Simulation summary

gas-phase ion-pair formation e⁻ + Mo(acac)2 → Mo(acac)⁺ + acac⁻ + e⁻, acac: acetylacetonato
functional: ωB97M-V//ωB97X-D3(BJ)
remark: not checked against measurements
reaction threshold energy from thermochemistry at 0 K: 8.08 eV

ionizing electron–GeF(OH)$_{3}$ collision in the gas phase that yields the GeF(OH)$_{2}$ cation, a neutral OH fragment and 2 free electrons
functional: B2GP-PLYP-D3(BJ)//ωB97X-D3(BJ)
remark: not checked against measurements
reaction threshold energy from thermochemistry at 0 K: 12.82 eV

gas-phase electron-impact dissociative ionization MgF(NH$_{2}$) + e⁻ → F⁺ + Mg(NH$_{2}$) + 2e⁻
functional: B2GP-PLYP-D3(BJ)//ωB97X-D3(BJ)
remark: not checked against measurements
reaction threshold energy from thermochemistry at 0 K: 23.41 eV

gas-phase dissociative ionization e⁻ + SiCpH2 → SiCpH + H⁺ + 2 e⁻
functional: PBE0-D3(BJ)//ωB97X-D3(BJ)
remark: not checked against measurements
reaction threshold energy from thermochemistry at 0 K: 15.81 eV

gas-phase dissociative ionization e⁻ + CNMe → NMe + C⁺ + 2 e⁻, parent molecule: methyl isocyanide
functional: B2GP-PLYP-D3(BJ)//ωB97X-D3(BJ)
remark: this method's mean absolute error is over its lab check's limit
reaction threshold energy from thermochemistry at 0 K: 20.02 eV

the gas-phase dissociative electron attachment e⁻ + SnF2 → SnF + F⁻
functional: CCSD(T)//ωB97X-D3(BJ)
remark: not checked against measurements
reaction threshold energy from thermochemistry at 0 K: 1.92 eV

gas-phase dissociative electron attachment e⁻ + MeCHO → CH3CO⁻ + H, parent molecule: acetaldehyde
functional: CCSD(T)//ωB97X-D3(BJ)
remark: not checked against measurements
reaction threshold energy from thermochemistry at 0 K: 3.34 eV

the gas-phase ion-pair formation e⁻ + CH2=C=O → CH2C⁺ + O⁻ + e⁻, parent molecule: ketene
functional: B2GP-PLYP-D3(BJ)//ωB97X-D3(BJ)
remark: not checked against measurements
reaction threshold energy from thermochemistry at 0 K: 17.21 eV

dissociative attachment process e + FeBr$_{2}$(CO)$_{2}$ → Br + FeBr(CO)$_{2}$⁻ in the gas phase
functional: r²SCAN-D4//ωB97X-D3(BJ)
remark: not checked against measurements
reaction threshold energy from thermochemistry at 0 K: -0.01 eV

gas-phase dissociative electron attachment e⁻ + CoCp(OH2) → Co(OH2)⁻ (as loosely held pieces) + Cp
functional: ωB97M-V//ωB97X-D3(BJ)
remark: not checked against measurements
reaction threshold energy from thermochemistry at 0 K: 2.48 eV

gas-phase dissociative ionization e⁻ + ZrCl(NMe2)2 → ZrCl(NMe2)⁺ + NMe2 + 2 e⁻
functional: ωB97M-V//ωB97X-D3(BJ)
remark: not checked against measurements
reaction threshold energy from thermochemistry at 0 K: 10.16 eV

gas-phase ion-pair formation e⁻ + tBuCOOH → tBu⁺ + HOCO⁻ + e⁻, parent molecule: pivalic acid
functional: ωB97M-V//ωB97X-D3(BJ)
remark: not checked against measurements
reaction threshold energy from thermochemistry at 0 K: 8.95 eV

dissociative electron ionisation of an isolated SbCl$_{2}$Br molecule into SbClBr⁺, atomic chlorine and 2 outgoing electrons
functional: PBE0-D3(BJ)//ωB97X-D3(BJ)
remark: not checked against measurements
reaction threshold energy from thermochemistry at 0 K: 11.53 eV

formation of the Mn(CO)3⁺/Cl⁻ ion pair in electron collisions with free MnCl(CO)3 molecules
functional: ωB97M-V//ωB97X-D3(BJ)
remark: not checked against measurements
reaction threshold energy from thermochemistry at 0 K: 6.86 eV

the gas-phase dissociative electron attachment e⁻ + HCOF → HCO + F⁻
functional: r²SCAN-D4//ωB97X-D3(BJ)
remark: not checked against measurements
reaction threshold energy from thermochemistry at 0 K: 1.83 eV

gas-phase dissociative ionization e⁻ + ZnEt(OSiMe3) → Zn(OSiMe3) + C2H5⁺ + 2 e⁻
functional: PBE0-D3(BJ)//ωB97X-D3(BJ)
remark: not checked against measurements
reaction threshold energy from thermochemistry at 0 K: 11.05 eV